Simulation summary

HSE06 hybrid DFT gives InKCl<sub>2</sub> (No. 166) a calculated direct gap E<sub>g</sub>,dir of 2.184 eV.

HSE06 hybrid DFT gives LaTiBiO6 (P312) a calculated direct gap E<sub>g</sub>,dir of 3.541 eV.

When unstrained SnZnAs2 (I-42d) is measured, the band gap is 0.73 eV. rSCAN predicts that chalcopyrite SnZnAs<sub>2</sub> (under biaxial strain of -0.5% in the (001) plane) has a calculated direct gap E<sub>g</sub>,dir of 0.296 eV.

HSE06 hybrid DFT gives AlGaInAs<sub>3</sub> (No. 44) (at the lattice parameters of InGaAlP<sub>3</sub>) a calculated direct gap E<sub>g</sub>,dir of 1.966 eV.

In the lab, La2Se3 (I-43d) shows a band gap of 2.3 eV. DSH predicts that La<sub>2</sub>Se<sub>3</sub> (No. 164) has a calculated direct gap E<sub>g</sub>,dir of 2.889 eV.

M05-2X gives Cd<sub>2</sub>Mg<sub>2</sub>CsP<sub>3</sub> (No. 99) (at the lattice parameters of CsMg<sub>2</sub>Cd<sub>2</sub>As<sub>3</sub>) a calculated direct gap E<sub>g</sub>,dir of 3.761 eV.

HSE12 predicts that BaSrAg2S2Se (Cm) (at 3 GPa) has a calculated direct gap E<sub>g</sub>,dir of 2.322 eV.

HSE06+D3(BJ) gives N4S5 (P21) a calculated direct gap E<sub>g</sub>,dir of 1.745 eV.